{"formula": "In3Al2As4Sb", "sg": "Cm", "xc": "GGA-PBE", "hole conductivity effective mass (directional harmonic mean) [mₑ]": 0.075}
{"formula": "Hf₃ZrN₄(112̄0) surface", "sg": "R3̄m, No. 166", "case": "4.8 Å film", "xc": "GGA-PBEsol", "mean nearest-neighbour distance [Å]": 2.190, "vertical distance between the film's topmost and bottommost nuclei [Å]": 3.072, "smallest interatomic separation [Å]": 2.167}
{"formula": "VTaNbC₃", "sg": "P3m1, No. 156", "case": "Zr atom occupying a Nb lattice site, 1 in 4", "xc": "r²SCAN", "remark": "doubtful: the cells may differ in a second way, such as a distortion that only some of them made, so their differences needn't come from the stated change", "substitution energy [eV]": -0.8}
{"formula": "AgTlTe(010) surface", "sg": "Pnma, No. 62", "case": "9.9 Å film", "xc": "r²SCAN", "remark": "doubtful: it includes the strain energy of another functional's geometry", "γ_surf [J m-2]": 0.3}
{"formula": "AgCuNiSn(100) surface", "sg": "Pmn2₁, No. 31", "case": "8.9 Å film", "xc": "GGA-PBE", "mean nearest-neighbour distance [Å]": 2.636, "vertical distance between the film's topmost and bottommost nuclei [Å]": 7.458, "smallest interatomic separation [Å]": 2.590}
{"formula": "SiGeC₂(100) surface", "sg": "P4̄m2, No. 115", "case": "4.7 Å film, hydrogen-capped", "xc": "GGA-PBEsol", "surface energy referenced to the bulk and molecular H₂ [J m-2]": -0.195}
{"formula": "Al3GaN4", "sg": "Pm-3m", "case": "neutral N interstitial, 32-atom cell", "xc": "GGA-PBEsol", "net spin magnetization integrated over the cell [μB]": 1, "maximum local spin moment [μB]": 0.216}
{"formula": "InAl₂P₂As(112̄0) surface", "sg": "P3m1, No. 156", "case": "4.0 Å film", "xc": "HSEsol", "calculated band gap [eV]": 2.7}